DFT results

Bi2YInO6 (#7) by MACE-MPA-0 (machine-learned potential) => v_t (polycrystal) 2.242 km/s, Θ_D (elastic) 300.3 K
MgAgCl3 (P21/m), (110) surface, 13.1 Å film by BEEF-vdW => electron affinity 4.17 eV
Pb2CdSnTe4 (R3m), (11-20) surface, 6.7 Å film by HSE06 => electron affinity 4.18 eV
MgScZrIr (F-43m), Zn substituting for Mg, 1 in 8 by HISS => calculated largest energy gap near the Fermi level 0.384 eV, calculated gap between the highest occupied and lowest unoccupied levels 0.384 eV
WRh2(001) (#141), film 17.2 angstroms in thickness by PBEsol => work function φ 5.04 eV
Ge4Bi3InTe10 (Pm), neutral Te vacancy (site 5 of 10), 36-atom cell by LDA => near-Fermi-level density of states (DOS, window half-width ≈ 0.4 eV) 0.257 states/eV per atom
Sc5As4Se (#12), bismuth on the arsenic site (site 2 of 2), substitution level 1/12 by r2SCAN => energy of substitution 2.09 eV
CaHfBr6 (#51) by r2SCAN+D3(BJ) => Hill shear modulus 12.40 GPa, isotropic Young's modulus in the Voigt–Reuss–Hill (VRH) scheme 32.01 GPa, Poisson's ratio (Hill) 0.290
Ba2MgGa7 (P-4m2) by r2SCAN => near-Fermi-level density of states (DOS, window half-width ≈ 0.4 eV) 0.278 states/eV per atom
ScTiIrNi(110) (#216), film 10.9 angstroms in thickness by r2SCAN => near-Fermi-level density of states (DOS, window half-width ≈ 0.2 eV) 0.737 states/eV per atom
Ca2CdO3 (#71) by r2SCAN (remark: doubtful) => hole effective mass (harmonic mean over directions) 1.165 m_e
Ge3Si(110) (#122), hydrogen-terminated film, 11.9 Å thick by HISS => electron affinity 3.10 eV
MnFeNi5Ga (#38) by r2SCAN (remark: doubtful) => bulk elastic modulus 180 GPa
Ge3Zr2TiO9 (#143), tin on the germanium site (site 2 of 3), substitution level 1/9 by HSE06 => energy of substitution -0.28 eV
CoPt3 (Pm-3m), Rh substituting for Co, 1 in 8 by PBEsol (remark: doubtful) => energy of substitution 0.10 eV
Sc2Rh5CuB2 (#127), carbon on the boron site, substitution level 1/8 by r2SCAN => energy of substitution 1.76 eV
TaNbAs2 (Pc) by optPBE-vdW => atomic volume 17.9 Å³ per atom
InTe (#12), neutral tellurium vacancy (site 2 of 3), In-rich case, periodic cell with 36 atoms by r2SCAN+D3(BJ) => formation energy E_f 1.36 eV
Sn4Ge4SeSTe6 (#6) by PBEsol (remark: doubtful: the gap is so narrow that the bands may be inverted) => electron effective mass m* 0.15 m_e
CrFe4Ir (F-43m), Rh substituting for Ir, 1 in 4 by HSE06 => near-Fermi-level density of states (DOS, window half-width ≈ 0.4 eV) 0.581 states/eV per atom, spin polarisation in the vicinity of the Fermi level -18.31 %, net μ_spin per cell 65.29 μB, maximum local spin moment 3.617 μB
Nb6WPd (#139), molybdenum on the niobium site (next to 12 Nb, 1 Pd and 1 W), substitution level 1/24 by HSE06 => near-Fermi-level density of states (DOS, window half-width ≈ 0.4 eV) 0.643 states/eV per atom
BaCaMn2O5 (#123) by PET-OMat-S (machine-learned potential) (remark: not the ground state) => atomic volume 13.2 Å³ per atom
TaSiC2 (#8) by rev-vdW-DF2 => calculated band-gap energy 0.00 eV
Pd2CuAgBr12 (#12) by r2SCAN+D3(BJ) => near-Fermi-level density of states (DOS, window half-width ≈ 0.4 eV) 0.440 states/eV per atom, formation energy referenced to the C2/m phases of PdCuBr6 and PdAgBr6 1.674 meV per atom